Simulation summary

Compound, Symmetry, Case, Theory, Remark, Mean of the two principal surface stresses (tension positive) [N/m]
Ni7Si8, P2/m, "(100) surface, ending in half a plane of Ni over Ni and Si", r2SCAN meta-GGA, -, -0.4
Pt2YB, "P6222, hexagonal", "(10-10) facet, terminated by a half-occupied layer of YB over 2 Pt", r2SCAN meta-GGA, -, 1.6
Hf2BaO5, "C2/m, monoclinic", "(001) facet, terminated by a half-occupied layer of Ba over O", r2SCAN meta-GGA, -, 2.1
InYbBa2Se5, "Cmc21, orthorhombic", "(010) facet, terminated by Se over InSe", r2SCAN+rVV10, -, 0.6
LaSbS, "P4/nmm, tetragonal", "(100) facet, terminated by a half-occupied layer of LaSbS over LaSbS", r2SCAN+rVV10, -, 0.3
ZrBaN2, "P4/nmm, tetragonal", "(100) facet, terminated by ZrBaN2 over ZrBaN2", r2SCAN meta-GGA, -, 1.4
zinc(II) sulfate, "Cmcm, orthorhombic", "(112) facet, terminated by O over O and O", r2SCAN meta-GGA, -, 0.4
antiperovskite SnY3C, -, "(111) facet, terminated by a half-occupied layer of C over Y3Sn", r2SCAN meta-GGA, -, 0.7
PtRhSr, "Imma, orthorhombic", "(001) facet, terminated by a half-occupied layer of Rh over Sr", r2SCAN meta-GGA, -, 1.9
ZnBi2F12, "P-1, triclinic", "(010) facet, terminated by a half-occupied layer of F over Bi, a half-occupied layer of F and Zn", r2SCAN+rVV10, -, 0.3
Hf2CN4, "P-3m1, trigonal", "(0001) facet, terminated by N over Hf", r2SCAN meta-GGA, -, 8.9
AgPd2, "I4/mmm, tetragonal", "(103) facet, terminated by AgPd2 over AgPd2", r2SCAN meta-GGA, -, 2.0
NiFe2, "Cmcm, orthorhombic", "(131) facet, terminated by NiFe2 over NiFe2", r2SCAN meta-GGA, -, 2.0
La2ZnO4, C2/m, "(001) surface, ending in O over La", r2SCAN meta-GGA, -, 0.4
Au2Y3, "P4/mbm, tetragonal", "(201) facet, terminated by Au over Y", r2SCAN meta-GGA, -, 0.6
IrNbGe, "Pnma, orthorhombic", "(001) facet, terminated by Nb over Ge", r2SCAN meta-GGA, -, 4.7
stannite CuZn2InS4, I-42m, "(001) surface, ending in half a plane of Zn over 2 S", r2SCAN meta-GGA, -, -0.3
AuTe2Cl, "Cmcm, orthorhombic", "(001) facet, terminated by Te over AuCl", r2SCAN+rVV10, -, -0.6
SmK3As2S8, "C2/c, monoclinic", "(010) facet, terminated by K2S2 (out of K3S2) over 2 As", r2SCAN+rVV10, 4f levels left out, 0.2
ordered Y2AsTe0.5Se0.5, "P2/m, monoclinic", "(001) facet, terminated by a half-occupied layer of TeSe over 2 Y", r2SCAN+rVV10, -, 0.7
Co2BaGe2, "I4/mmm, tetragonal", "(103) facet, terminated by Co over Ge", r2SCAN meta-GGA, -, 0.1
Sn3Gd8O8, "C2/m, monoclinic", "(001) facet, terminated by a half-occupied layer of Sn over O", r2SCAN meta-GGA, -, 1.0
Rh2TbSi2, "I4/mmm, tetragonal", "(103) facet, terminated by Rh over Si", r2SCAN meta-GGA, -, 0.1
iron trialuminide, "P42/mnm, tetragonal", "(111) facet, terminated by a half-occupied layer of Al over Al", r2SCAN meta-GGA, -, 1.8
Zn2Cu2Mg3P4, "P-3m1, trigonal", "(0001) facet, terminated by Zn over P", r2SCAN meta-GGA, -, 0.1
C10H12FeN6O2PdS4, "P-1, triclinic", "(011) facet, terminated by C over H", r2SCAN+rVV10, -, 0.5
HgP2, "Pna21, orthorhombic", "(100) facet, terminated by Hg over P", r2SCAN meta-GGA, -, -0.3
RhRuS4, P21/c, "(001) surface, ending in 2 S over RhRu", r2SCAN meta-GGA, -, 1.9
W5Ge3, I4/mcm, "(110) surface, ending in half a plane of Ge over W2Ge", r2SCAN meta-GGA, -, 3.9
dirubidium chromate, "Pnma, orthorhombic", "(001) facet, terminated by Rb over 2 O", r2SCAN meta-GGA, -, 0.1
La4AsSe3, "I4/mmm, tetragonal", "(100) facet, terminated by La4AsSe3 over La4AsSe3", r2SCAN+rVV10, -, 1.0
pyrite-type nickel diphosphide, -, "(111) facet, terminated by 3 P over P", r2SCAN meta-GGA, -, 1.9